Computed values

With r²SCAN+rVV10, we obtain for the reaction C3H9Si* + H2 → C3H10Si + H* at a full inhibitor layer of chlorotrimethylsilane (bound by SiMe3Cl + H* → SiC3H9* + HCl; 2.7 per nm²) on OH-terminated amorphous Al2O3 (7.2 OH nm⁻²) (surface cell area 1.11 nm²) (remark: one patch of a glass that a learned potential made; the slab has a lower form) a H–O bond length of the newly formed bond in the product of 0.96 Å.
With r²SCAN+rVV10, we obtain for the reaction Hacac → acac* + H* (by O-H scission, opening one of the surface's Si-O bonds; Hacac = acetylacetone (enol)) on OH-terminated amorphous SiO2 (4.1 OH nm⁻²) (surface cell area 1.45 nm²) (remark: one patch of a glass that a learned potential made; the slab has a lower form) a H–O bond length of the newly formed bond in the product of 0.97 Å and an O–Si bond length of the newly formed bond in the product of 1.63 Å.
With r²SCAN+rVV10, we obtain for the reaction MoOF5* + H2 → MoHF5(OH)* on MoF5* + F* on a-HfO2 (from MoF6, 6.7 OH/nm², one O moved from the surface to Mo on relaxation) (surface cell area 1.19 nm²) (remark: one patch of a glass that a learned potential made; the precursor's own reaction is doubtful) a H–O bond length of the newly formed bond in the product of 0.97 Å and a Mo–H bond length of the newly formed bond in the product of 1.65 Å.
With r²SCAN+rVV10, we obtain for the reaction C4H12NOSi* + H2O → C4H13NOSi + OH* at a full inhibitor layer of bis(dimethylamino)dimethylsilane (bound by SiMe2(NMe2)2 + H* → SiC4H12N* + C2H7N; 2.3 per nm²) on m-ZrO2(-111) hydroxylated with 4.5 bridging OH nm⁻² (surface cell area 1.33 nm²) a H–O bond length of the newly formed bond in the product of 0.99 Å and an O–Zr bond length of the newly formed bond in the product of 2.07 Å.
Calculations on the reaction H2 → H* + H* on a-WO3 with 4.1 OH/nm² (W native oxide model) (surface cell area 1.46 nm²) with r²SCAN+rVV10 (remark: one patch of a glass that a learned potential made) yield a H–O bond length of the newly formed bond in the product of 0.97 Å and a H–W bond length of the newly formed bond in the product of 1.70 Å.
Calculations on the reaction BuSH → SBu* + H* (by S-H scission; BuSH = butanethiol) on OH-terminated amorphous TiO2 (4.1 OH nm⁻²) (surface cell area 1.46 nm²) with r²SCAN+rVV10 (remark: one patch of a glass that a learned potential made; the product is barely a minimum) yield a H–O bond length of the newly formed bond in the product of 1.07 Å and a S–Ti bond length of the newly formed bond in the product of 2.45 Å.